First-principles data

In$_{5}$RuY in P4/mmm, no. 123 by PET-MAD-S 1.6 (machine-learned potential) => Voigt–Reuss–Hill shear modulus 39.71 GPa, polycrystalline Young's modulus (Hill) 100.5 GPa, c$_{11}$ 125.3 GPa, c$_{12}$ 36.59 GPa, c$_{13}$ 52.32 GPa, c$_{33}$ 109.7 GPa
ScGd$_{3}$S in Pm$\bar{3}$m, no. 221 by MACE-MPA-0 (machine-learned potential) => Voigt–Reuss–Hill shear modulus 24.53 GPa, polycrystalline Young's modulus (Hill) 62.14 GPa, c$_{11}$ 90.79 GPa, c$_{12}$ 21.16 GPa, c$_{44}$ 19.34 GPa, Hill-averaged Poisson ratio 0.267
Ag$_{2}$GeSn in P4/mmm, no. 123 by MACE-MPA-0 (machine-learned potential) => Voigt–Reuss–Hill shear modulus 7.71 GPa, polycrystalline Young's modulus (Hill) 22.19 GPa, c$_{11}$ 71.46 GPa, c$_{12}$ 57.80 GPa, c$_{13}$ 53.03 GPa, c$_{33}$ 76.33 GPa
Ta3MoSi2 in Cmmm by PET-OMAD-S (machine-learned potential) => Voigt–Reuss–Hill shear modulus 51.48 GPa, polycrystalline Young's modulus (Hill) 142.6 GPa, Hill-averaged Poisson ratio 0.385, longitudinal wave velocity of the polycrystalline aggregate 4.729 km/s, S-wave velocity of the polycrystalline material 2.044 km/s, Debye temperature derived from elastic moduli 275.1 K
TiHf3B4 in Pmm2 by PET-OMAD-S (machine-learned potential) => Voigt–Reuss–Hill shear modulus 137.3 GPa, polycrystalline Young's modulus (Hill) 326.6 GPa, Hill-averaged Poisson ratio 0.189, longitudinal wave velocity of the polycrystalline aggregate 5.788 km/s, S-wave velocity of the polycrystalline material 3.584 km/s, Debye temperature derived from elastic moduli 511.6 K
AlIn$_{3}$PSb$_{3}$ in R3m, no. 160 by PBEsol => Voigt–Reuss–Hill shear modulus 23.51 GPa, polycrystalline Young's modulus (Hill) 60.85 GPa, c$_{11}$ 84.14 GPa, c$_{12}$ 33.74 GPa, c$_{13}$ 28.30 GPa, c$_{33}$ 94.16 GPa
AlAgSiS$_{4}$ in I$\bar{4}$, no. 82 by PET-OMAD-S (machine-learned potential) => Voigt–Reuss–Hill shear modulus 23.64 GPa, polycrystalline Young's modulus (Hill) 59.62 GPa, c$_{11}$ 61.14 GPa, c$_{12}$ 25.61 GPa, c$_{13}$ 34.18 GPa, c$_{33}$ 65.84 GPa
Ga$_{3}$InP$_{3}$Sb in P3m1, no. 156 by PET-MAD-S 1.6 (machine-learned potential) => Voigt–Reuss–Hill shear modulus 36.99 GPa, polycrystalline Young's modulus (Hill) 93.47 GPa, c$_{11}$ 115.5 GPa, c$_{12}$ 45.14 GPa, c$_{13}$ 30.84 GPa, c$_{33}$ 149.3 GPa